Calculated properties

Formula	Space group	System	Method	Remark	Result
HfNbC2	R-3m	on the lattice of HfWC2	GGA-PBEsol	-	D(E) averaged from about 0.2 eV below to about 0.2 eV above E_F 0.299 states/eV per atom; mean Fermi velocity ⟨v_F⟩ 6.597 10⁵ m/s
hexagonal TiZrN2	P-6m2, No. 187	-	DFT-LDA	-	D(E) averaged from about 0.2 eV below to about 0.2 eV above E_F 0.264 states/eV per atom
TaW2N3	P-6m2	-	GGA-PBEsol	-	D(E) averaged from about 0.2 eV below to about 0.2 eV above E_F 0.424 states/eV per atom
CuCrTe2	P-3m1	-	AM05	-	D(E) averaged from about 0.2 eV below to about 0.2 eV above E_F 0.300 states/eV per atom; mean Fermi velocity ⟨v_F⟩ 4.386 10⁵ m/s; spin polarisation in the vicinity of the Fermi level 66.97 %; max. atomic spin moment m_s 3.338 μ_B
CaF2-type nickel disilicide	-	+1.5% (001) biaxial strain	WC	-	D(E) averaged from about 0.2 eV below to about 0.2 eV above E_F 0.306 states/eV per atom; mean Fermi velocity ⟨v_F⟩ 6.800 10⁵ m/s
RuCoIr	I4mm	-	GGA-PBE	-	D(E) averaged from about 0.2 eV below to about 0.2 eV above E_F 1.239 states/eV per atom; mean Fermi velocity ⟨v_F⟩ 4.023 10⁵ m/s; spin polarisation in the vicinity of the Fermi level -0.55 %; max. atomic spin moment m_s 0.927 μ_B
monoclinic TaNb2CN2	Cm, No. 8	-	GGA-PBEsol	-	D(E) averaged from about 0.2 eV below to about 0.2 eV above E_F 0.457 states/eV per atom
trigonal TiTaS4	P-3m1, No. 164	-	DFT-LDA	-	D(E) averaged from about 0.2 eV below to about 0.2 eV above E_F 0.355 states/eV per atom
tetragonal Hf2TiVN4	P4mm, No. 99	under 4 GPa pressure	AM05	-	D(E) averaged from about 0.2 eV below to about 0.2 eV above E_F 0.492 states/eV per atom
NbWO4	Cmmm	-2.4% uniaxial strain along [100]	GGA-PBEsol	doubtful: the average over energy may be far from the value at the Fermi level itself, and can even change the other way	D(E) averaged from about 0.2 eV below to about 0.2 eV above E_F 0.470 states/eV per atom
tetragonal manganese nickel nitride	P4/mmm, No. 123	-	rev-vdW-DF2	-	D(E) averaged from about 0.2 eV below to about 0.2 eV above E_F 0.903 states/eV per atom; spin polarisation in the vicinity of the Fermi level 52.80 %; max. atomic spin moment m_s 3.189 μ_B
monoclinic ZrRuGe2Si2	C2, No. 5	-	GGA-PBEsol	doubtful	D(E) averaged from about 0.2 eV below to about 0.2 eV above E_F 0.234 states/eV per atom
hexagonal CoAuAl6	P-6m2, No. 187	-	GGA-PBEsol	-	D(E) averaged from about 0.2 eV below to about 0.2 eV above E_F 0.567 states/eV per atom
PdAu2In3	R3m	at 8 GPa	r²SCAN	-	D(E) averaged from about 0.2 eV below to about 0.2 eV above E_F 0.346 states/eV per atom
MnP-type VAs	Pnma	-	DFT-LDA	-	D(E) averaged from about 0.2 eV below to about 0.2 eV above E_F 0.622 states/eV per atom
monoclinic Au7Cu3	C2, No. 5	-	r²SCAN	doubtful: the k-mesh, or the interpolation on it, may be too coarse	D(E) averaged from about 0.2 eV below to about 0.2 eV above E_F 0.300 states/eV per atom
trigonal Ga3AlN3P	P3m1, No. 156	+1.5% biaxial (0001) strain at constant perpendicular cell length	PBE+D3(BJ)	-	D(E) averaged from about 0.2 eV below to about 0.2 eV above E_F 0.061 states/eV per atom
tetragonal ScVMnCo	P4mm, No. 99	-	GGA-PBEsol	doubtful	D(E) averaged from about 0.2 eV below to about 0.2 eV above E_F 0.446 states/eV per atom
orthorhombic SrIn2Al2	Imm2, No. 44	-	GGA-PBEsol	-	D(E) averaged from about 0.2 eV below to about 0.2 eV above E_F 0.251 states/eV per atom
MoAg	Pm-3m	-	PW91	-	D(E) averaged from about 0.2 eV below to about 0.2 eV above E_F 1.330 states/eV per atom
Fe6PtGe	P4/mmm	-	WC	-	D(E) averaged from about 0.2 eV below to about 0.2 eV above E_F 0.799 states/eV per atom; spin polarisation in the vicinity of the Fermi level -23.93 %; max. atomic spin moment m_s 2.588 μ_B
rhombohedral MnRu4	R-3m, No. 166	-	DFT-LDA	-	D(E) averaged from about 0.2 eV below to about 0.2 eV above E_F 1.198 states/eV per atom
ZnIn5	R32	-0.5% biaxial strain in the (0001) plane	r²SCAN	-	D(E) averaged from about 0.2 eV below to about 0.2 eV above E_F 0.426 states/eV per atom; avg. in-plane stress (+ = tension) -0.314 GPa
cubic BaSrTiNbO6	F-43m, No. 216	in the BaSrHfNbO6 lattice	GGA-PBEsol	-	D(E) averaged from about 0.2 eV below to about 0.2 eV above E_F 0.223 states/eV per atom
trigonal ZrSi3C2Ge2	P3m1, No. 156	-	SCAN	-	D(E) averaged from about 0.2 eV below to about 0.2 eV above E_F 0.268 states/eV per atom
Ni4Al2BiSb	Pm	-	LDA (VWN)	-	D(E) averaged from about 0.2 eV below to about 0.2 eV above E_F 0.403 states/eV per atom
tetragonal SrCaTa2O6	I-42m, No. 121	-	PBE+rVV10L	-	D(E) averaged from about 0.2 eV below to about 0.2 eV above E_F 0.262 states/eV per atom
ThSi2	I41/amd	-	r²SCAN	-	D(E) averaged from about 0.2 eV below to about 0.2 eV above E_F 0.652 states/eV per atom
trigonal WVS2Se2	P3m1, No. 156	-	PBE+D3(BJ)	-	D(E) averaged from about 0.2 eV below to about 0.2 eV above E_F 0.277 states/eV per atom; spin polarisation in the vicinity of the Fermi level -46.01 %; max. atomic spin moment m_s 0.716 μ_B
cubic AgSn3	Pm-3m, No. 221	[001]–[110] shear strain: +1.5%	GGA-PBEsol	doubtful	D(E) averaged from about 0.2 eV below to about 0.2 eV above E_F 0.385 states/eV per atom
rhombohedral FePdSi4	R-3m, No. 166	-2.25% (0001) biaxial strain	r²SCAN	-	D(E) averaged from about 0.2 eV below to about 0.2 eV above E_F 0.273 states/eV per atom; avg. in-plane stress (+ = tension) -7.891 GPa
rhombohedral antimony	R-3m, No. 166	-2% (0001) biaxial strain	PBE+D3	doubtful	D(E) averaged from about 0.2 eV below to about 0.2 eV above E_F 0.130 states/eV per atom